Calculated properties

HSE gives PdFeS$_{2}$ (P$\bar{6}$m2) (in the unit cell of VPdS$_{2}$) a bulk modulus of 98 GPa.
LDA gives Ti$_{2}$SiMoC$_{4}$ (P3m1) an average DOS within approximately ±0.4 eV of the Fermi level of 0.404 states/eV per atom.
SOGGA gives Sn8TeS7 (Cm) a m$_{e}$* of 0.28 mₑ.
PET-OMat-S (machine-learned potential) predicts that Pt4CoAl5 (P4/mmm) (+3% shear strain between [001] and [100]) has a total energy per atom referenced to zero strain of 3.160 meV atom⁻¹ and a τ of 2.384 GPa.
PET-OMat-S (machine-learned potential) predicts that ZnPtVLi (F$\bar{4}$3m) (remark: without LO-TO splitting) has a highest-frequency Γ mode without LO–TO splitting of 422 cm^-1.
r²SCAN gives Ir$_{2}$SbAsS$_{2}$ (P2$_{1}$) (shear strain of +2.25% between the [100] and [010] directions) a m$_{e}$* of 0.46 mₑ.
MACE-MPA-0 (machine-learned potential) gives SnLa$_{4}$AsTe$_{2}$ (P2/m) a shear modulus (VRH average) of 29.28 GPa, an aggregate Young's modulus Y (VRH) of 73.73 GPa, a Poisson's ratio (Voigt–Reuss–Hill average) of 0.259, an isotropic aggregate V$_{P}$ of 3.809 km s⁻¹, a transverse wave speed c$_{T}$ in a polycrystalline solid of 2.173 km s⁻¹ and a Θ$_{D}$ (elastic) of 222.8 K.
GGA-PBEsol predicts that MoTi$_{3}$C$_{3}$N (R3m) (-0.75% (10$\bar{1}$0) biaxial strain) has an average DOS within approximately ±0.2 eV of the Fermi level of 0.367 states/eV per atom, a total energy per atom referenced to zero strain of 2.219 meV atom⁻¹ and an average of the two in-plane principal stresses (tension taken as positive) of -4.881 GPa.
GGA-PBEsol predicts that Hf$_{4}$BP$_{3}$ (Pm$\bar{3}$m) has an average DOS within approximately ±0.2 eV of the Fermi level of 0.359 states/eV per atom.
SCAN0 predicts that AgSc$_{5}$Se$_{8}$ (I$\bar{4}$) has a calculated E$_{g}$^dir of 2.318 eV.
GFN1-xTB (tight binding) predicts that GeSi$_{7}$ (P$\bar{4}$m2) has a calculated E$_{g}$^dir of 0.502 eV.
PET-OMAD-S (machine-learned potential) gives In4PSb3 (I-42m) (on the lattice of In4AsSb3) a second-order elastic constant C$_{44}$ of 27.69 GPa, a Poisson's ratio (Voigt–Reuss–Hill average) of 0.281, an isotropic aggregate V$_{P}$ of 3.541 km s⁻¹, a transverse wave speed c$_{T}$ in a polycrystalline solid of 1.955 km s⁻¹ and a Θ$_{D}$ (elastic) of 202.5 K.
GW (G₀W₀@HSE06) predicts that BClBrI (P2$_{1}$/m) (+0.5% (010) biaxial strain) has a calculated bandgap energy of 6.63 eV.
GGA-PBEsol predicts that ThSnTe3 (P21/m) (remark: without LO-TO splitting) has a highest-frequency Γ mode without LO–TO splitting of 147 cm^-1.
LDA gives NbPt2Se3Te3 (Cm) (at 4 GPa) (remark: doubtful: the average over energy may be far from the value at the Fermi level itself, and can even change the other way) an average DOS within approximately ±0.2 eV of the Fermi level of 0.514 states/eV per atom.
GGA-PBEsol predicts that W4N3 (Cmmm) has an E$_{f}$ of -0.24 eV per atom.
GGA-PBEsol gives Ti$_{7}$LaO$_{12}$ (Im$\bar{3}$) (in the unit cell of LaMn$_{7}$O$_{12}$) an average DOS within approximately ±0.4 eV of the Fermi level of 0.762 states/eV per atom, a spin polarisation in the vicinity of the Fermi level of 44.12 % and a maximum local spin moment of 1.014 Bohr magnetons.
r²SCAN predicts that InGa3Al2N6 (R3) has a unit-cell parameter a of 5.579 Å, a c-axis lattice parameter of 15.60 Å, a density ρ of 5.473 g/cm3, an average nearest-neighbor distance of 1.928 Å, a shortest center-to-vertex distance in the In coordination polyhedron of 2.120 Å and a maximum first-shell bond length around indium of 2.136 Å.
GGA-PBEsol predicts that PbSiTeO$_{6}$ (P$\bar{6}$c2) has a Θ$_{D}$ (elastic) of 399.3 K.
GGA-PBEsol gives ZrCr2Pd9 (P4/mmm) an average DOS within approximately ±0.4 eV of the Fermi level of 0.929 states/eV per atom, a spin polarisation in the vicinity of the Fermi level of 48.70 % and a maximum local spin moment of 2.874 Bohr magnetons.
SG4 predicts that MgLa2SnO6 (R-3) (remark: doubtful) has a directionally averaged hole effective mass (harmonic mean) of 1.684 mₑ.
MACE-MPA-0+D3(BJ) (machine-learned potential) gives AlCd$_{2}$CuTe$_{4}$ (I$\bar{4}$2m) an E$_{f}$ of -0.29 eV per atom.
HSE gives CuBGe4N4 (P-43m) (remark: doubtful: two programs disagree under PBEsol) a volume per atom of 26.9 Å³/atom.
PET-OMat-S+D3(BJ) (machine-learned potential) predicts that BiGaNi$_{2}$Hf$_{2}$ (P$\bar{4}$m2) (in the unit cell of Hf$_{2}$Pt$_{2}$GaBi) has a bulk modulus of 66 GPa.
HSE predicts that Mg$_{4}$Ir$_{3}$ (R$\bar{3}$m) (remark: doubtful: it relaxed to a cell whose proportions differ from the given one's by over 8%) has an average DOS within approximately ±0.2 eV of the Fermi level of 0.560 states/eV per atom.
GFN1-xTB (tight binding) predicts that Al$_{5}$InPAs$_{5}$ (P3m1) (remark: without LO-TO splitting) has a highest-frequency Γ mode without LO–TO splitting of 386 cm^-1.
r²SCAN gives AgCaS$_{2}$ (P4/mmm) a density ρ of 4.237 g/cm3, an average nearest-neighbor distance of 2.749 Å, a unit-cell parameter a of 3.888 Å, a c-axis lattice parameter of 5.497 Å and an average nearest-neighbor distance at the 6-coordinate S site of 2.749 Å.
PBEsol+DMFT gives NiSeO$_{3}$ (Pnma) (-3% (001) biaxial strain) (remark: not the ground state) a maximum long-time d-shell magnetic moment in the paramagnetic phase of 1.882 Bohr magnetons and a largest instantaneous d-electron local moment of 1.915 Bohr magnetons.
RPA@r²SCAN predicts that IrFe$_{2}$B$_{3}$ (R32) has an E$_{f}$ of -0.10 eV per atom.
r²SCAN predicts that Cr4SiC2P (P-6m2) (on the lattice of Nb4SiC2P) has an average DOS within approximately ±0.2 eV of the Fermi level of 0.271 states/eV per atom, a spin polarisation in the vicinity of the Fermi level of 13.57 % and a maximum local spin moment of 2.994 Bohr magnetons.
SevenNet-0 (machine-learned potential) gives TaSn$_{2}$LaO$_{6}$ (R$\bar{3}$) a second-order elastic constant C$_{11}$ of 96.62 GPa, a second-order elastic constant C$_{12}$ of 93.98 GPa, a second-order elastic constant C$_{13}$ of 34.69 GPa, a second-order elastic constant C$_{33}$ of 90.84 GPa and a second-order elastic constant C$_{44}$ of 38.82 GPa.
MS0 gives CrLiRb$_{2}$I$_{6}$ (P$\bar{3}$m1) (remark: doubtful: it includes the strain energy of another functional's geometry) an E$_{f}$ of -1.25 eV per atom.